First-principles data

- hydroxylated α-Al2O3(0001), with 15.3 bridging OH per nm², band of the bend of OH bonded to two Al and Hf (mixed with the symmetric Hf-O stretch of O bonded to two Al and Hf; the 2nd highest in wavenumber of 3 such; 2 modes per cell) at the reacting site after the step O-H* + O-HfCl3* → (O)2HfCl2* + HCl (earlier: HfCl4 binds at O-H and loses Cl as HCl), 1.4 nm² cell: rev-vdW-DF2 (remark: not checked against measurements; the product may have lower forms) infrared intensity (per cell, field normal to the surface) 40 km/mol
- clean Si(001)-2×1, band of the scissor of SiH2 bonded to two Ge (one mode per cell) at the reacting site after the step SiH2(g) → SiH2* (at the two atoms of one dimer (bare Ge and bare Ge)), 2.4 nm² cell: PBEsol (remark: not checked against measurements; the product may have lower forms; rough, from few k-points) infrared intensity (per cell, summed over both in-plane directions) 8.8 km/mol
- Q³ α-cristobalite SiO₂(101) surface (4.9 SiOH nm⁻²), band of the bend of OH bonded to Si (2 modes per cell) at the reacting site after the step O-MoCl4* + H2O → O-MoCl3(OH)* + HCl (earlier: MoCl5 binds at O-H and loses Cl as HCl), in-plane cell area of 1.6 nm²: r²SCAN+rVV10 (remark: not checked against measurements; the product may have lower forms) infrared intensity (per cell, field normal to the surface) 180 km/mol
- β-Si₃N₄(0001) functionalized with NH₂ at 6.0/nm² and NH at 6.0/nm², band of the rock of CH2 bonded to C and N (mixed with the rock of CH3 bonded to C; rock of NH2 bonded to Si; the lower in wavenumber of 2 such; one mode per cell) at the reacting site after the step N-H* + Hf(NEtMe)4 → N-Hf(NEtMe)3* + HNEtMe, in-plane cell area of 1.5 nm²: rev-vdW-DF2 (remark: not checked against measurements; the product may have lower forms) infrared intensity (per cell, field normal to the surface) 0.9 km/mol
- clean Ru(0001), band of the C-C stretch of CH3 bonded to C (mixed with the skeletal bend at Ru bonded to C and 9 Ru; one mode per cell) at the reacting site before the step Et* + H* → C2H6 (earlier: C2H6 dissociates at a bond to H), in-plane cell area of 1.0 nm²: rev-vdW-DF2 (remark: not checked against measurements) infrared intensity (per cell, field normal to the surface) 0.7 km/mol
- Ge(100)-(2×1) surface made up of H–Ge–Ge–OH dimers with all OH groups on one side of the row, band of the umbrella of CH3 bonded to C (mixed with the wag of CH2 bonded to C and N; 3 modes per cell) at the reacting site after the step O-H* + Hf(NEtMe)4 → O-Hf(NEtMe)3* + HNEtMe, in-plane cell area of 1.3 nm²: PBEsol (remark: not checked against measurements; the product may have lower forms) infrared intensity (per cell, field normal to the surface) 7.7 km/mol
- hydroxylated m-HfO₂(1̄11) with 2.3 terminal and 2.3 bridging OH groups per nm², band of the antisymmetric Hf-O stretch of O bonded to two Hf (mixed with the antisymmetric Hf-O stretch of O bonded to three Hf; one mode per cell) at the reacting site after the step (O)2HfCl2* + H2O → (O)2HfCl(OH)* + HCl (earlier: HfCl4 binds at O-H and loses Cl as HCl, then the grafted group loses Cl as HCl to another O-H), in-plane cell area of 1.3 nm²: PBEsol (remark: not checked against measurements; the product may have lower forms) infrared intensity (per cell, field normal to the surface) 3.0 km/mol